DFT results

We ran DFT-PBE on the (11-20) surface of NbSiC2 (R3m) (9.6 Å film) (remark: doubtful: it includes the strain energy of another functional's geometry) and found that its surface energy is 1.67 J/m².
We ran DFT-PBEsol on the CoPtAuCu(110) surface (Pmm2) (slab thickness = 8.9 Å) (remark: doubtful: it includes the strain energy of another functional's geometry) and found that its surface energy is 1.92 J/m².
We ran DFT-r2SCAN on the (0001) surface of C40 NbSi2 (P6422) (8.8 Å film) (remark: doubtful: it includes the strain energy of another functional's geometry) and found that its surface energy is 2.36 J/m².
When the Na2Zn(101) surface (I4/mcm) (slab thickness = 9.0 Å) is calculated with PBE+D3(BJ) (remark: doubtful: it includes the strain energy of another functional's geometry), the surface energy is 0.42 J/m².
We ran PET-OMat-S (machine-learned potential) on the TiTaGe2Si2(110) surface (F222) (slab thickness = 6.3 Å) and found that its surface energy is 1.58 J/m².
We ran DFT-PBEsol on the (10-10) surface of 4H-Ag (P63/mmc) (5.1 Å film) (remark: doubtful: it includes the strain energy of another functional's geometry) and found that its surface energy is 1.02 J/m². When Ag (Fm-3m) is measured, the mean surface energy is 1.14 J/m² (crystal-vapour).
When the (110) surface of TlIn (Imma) (8.4 Å film) is calculated with PW91 (remark: doubtful: it includes the strain energy of another functional's geometry), the surface energy is 0.26 J/m².
We ran PET-OMat-S (machine-learned potential) on the WZ AlAs(11-20) surface (slab thickness = 4.0 Å) and found that its surface energy is 0.56 J/m².